Sr₄Pd₄SbAs₃ [#44] by PET-OMAD-S (machine-learned potential) -> shear modulus (Hill average) 24.14 GPa, Young's modulus (Hill average) 64.42 GPa, highest zone-centre vibration of the computed cell 258.5 cm⁻¹, energy of mixing from SrPdSb and SrPdAs in the P63/mmc structure 6.537 meV/atom, Poisson's ratio (Hill average) 0.334, longitudinal speed of sound in a polycrystal 3.874 km/s
La₂YTl₃S₃TeSe₂ [#1] by HSE06 hybrid DFT -> mean electron mass 0.68 m_e
Li2HgSiS3Te [Cm] by MACE-MPA-0 (machine-learned potential) -> volume 24 Å³/atom
Zr₅W [#12] by PET-MAD-S 1.6 (machine-learned potential) -> bulk modulus 84 GPa
La₄CS₂ [#65] by r2SCAN+SOC -> density of states within about 0.2 eV of the Fermi level 0.630 states/eV per atom
MgCdS2 [P-4m2], -2.4% biaxial strain in the (001) plane by r2SCAN meta-GGA -> energy relative to the unstrained cell 4.781 meV/atom, mean in-plane stress, positive in tension -1.310 GPa
In₄Pd₄BiSb₃ [#215] by r2SCAN-L -> volume 24 Å³/atom
CdZn₄SSe₄ [#119] by HSE06 hybrid DFT -> theoretical band gap 2.2 eV
TaCu₃Al₂ [#123] by optPBE-vdW -> density of states within about 0.2 eV of the Fermi level 0.318 states/eV per atom
Nb₅Fe [#123] by r2SCAN+rVV10 -> density of states within about 0.4 eV of the Fermi level 0.991 states/eV per atom, spin polarisation near the Fermi level 7.25 %, largest spin moment on one atom 2.016 μB
TiNb2Co6Ga3 [Immm] by r2SCAN meta-GGA -> energy of formation -0.4 eV/atom
Al₃GaS₄Te₂ [#8] by DFT (PBEsol) -> density of states within about 0.2 eV of the Fermi level 0.049 states/eV per atom
Mg₂YNi₂ [#139] by HSE06 hybrid DFT -> bulk modulus 74 GPa
CsK2OI [P4/mmm] by r2SCAN meta-GGA -> volume 34 Å³/atom
Cs₅RbAu₂Br₄ [#5] by DFT (PBEsol) -> bulk modulus 12 GPa
Lu₄SiGe₃O₁₄ [#166] by r2SCAN meta-GGA -> density 8.411 g/cm³, mean distance to the nearest neighbour 1.925 Å, lattice constant a 6.888 Å, lattice constant c 16.86 Å, mean distance from the Lu site to its first shell of neighbours 2.322 Å